When N-site O (O_N) (6-fold site) in Ca3NbN3 in No. 63 (1 out of 12) is calculated with HSE06 (remark: doubtful), the total magnetic moment per cell is 0.003 μ_B and the highest spin magnetic moment among all atomic sites is 0.050 μ_B.
We ran GAM on LaHS2 in No. 11 and found that its lowest ω_opt(Γ) (< 0 if imaginary) is 71.21 cm^-1.
When a neutral N interstitial in Sr2Au3CuGa4 in C222 (30-atom cell, from the pure elements) is calculated with PET-OMAD-S (machine-learned potential), the E_form is 0.66 eV.
When a neutral missing Hf atom (v_Hf) in HfTaS2Te2 in No. 156 (24-atom supercell) is calculated with LDA, the electronic density of states near the Fermi level (within about 0.4 eV) is 0.518 states/eV per atom.
When Nb8Ir in I4/mmm is calculated with r2SCAN, the E_f is -0.21 eV/atom.
When neutral Sc on the Zr site (Sc_Zr) (site 2 of 4) in ScHfZr6 in No. 38 (32-site supercell, all Δμ = 0 relative to the elemental phases) is calculated with SOGGA (remark: doubtful: it includes the strain energy of another functional's geometry), the E_form is -0.07 eV.
We ran PBEsol on Sn-site Bi (Bi_Sn) (site 4 of 6) in Sn2GeSi in No. 6 (1 out of 12) and found that its substitutional energy is 0.71 eV.
We ran HISS on Ag2Sn3GeTe6 in No. 2 and found that its electronic density of states near the Fermi level (within about 0.4 eV) is 0.282 states/eV per atom.
We ran PET-OMat-S (machine-learned potential) on Ba2LiAg3Ge4 in No. 115 and found that its shear modulus (VRH average) is 21.38 GPa, its Hill Young's modulus E_H is 56.15 GPa, its C11 is 82.68 GPa, its C12 is 28.99 GPa, its C13 is 39.02 GPa and its C33 is 72.08 GPa.
When Sr-site Ca (Ca_Sr) in Sr2FeAuO6 in No. 148 (1 out of 6) is calculated with r²SCAN+rVV10 (remark: not the ground state), the total magnetic moment per cell is 15 μ_B and the highest spin magnetic moment among all atomic sites is 3.816 μ_B.
We ran HSE06 on a neutral Ag vacancy in Ag4Br3I in I-42m (32-atom cell, from the pure elements) (remark: doubtful: it includes the strain energy of another functional's geometry) and found that its E_form is 1.63 eV.
We ran r2SCAN on the (001) surface of NbV6Mo2 in C2/m (8.7 Å film) and found that its mean nearest-neighbour (NN) spacing is 2.522 Å, its film thickness t from the outermost nuclear positions is 7.402 Å and its shortest interatomic distance d_min is 2.473 Å.
We ran r2SCAN on MoW5Ir4Ni2 in No. 8 and found that its average distance from Mo to its 12 nearest neighbors is 2.725 Å and its average distance from W to its 12 nearest neighbors is 2.735 Å.
When a neutral missing Mg atom (v_Mg) in MgZn2S2Te in No. 156 (54-site supercell, all Δμ = 0 relative to the elemental phases) is calculated with r2SCAN, the E_form is 4.47 eV.
When the (11-20) surface of Ru2CoNi in P-6m2 (7.8 Å film) is calculated with HSE06, the electronic density of states near the Fermi level (within about 0.2 eV) is 0.348 states/eV per atom, the spin polarization near the Fermi level is -8.50 % and the highest spin magnetic moment among all atomic sites is 2.272 μ_B.
When neutral Ti on the Mg site (Ti_Mg) (site 2 of 2) in Mg7TiH16 in No. 225 (24-atom supercell) is calculated with r²SCAN+SOC, the electronic density of states near the Fermi level (within about 0.4 eV) is 0.097 states/eV per atom, the total magnetic moment per cell is 2.235 μ_B, the highest spin magnetic moment among all atomic sites is 0.803 μ_B and the magnitude of the largest atomic orbital magnetic moment is 0.004 μ_B.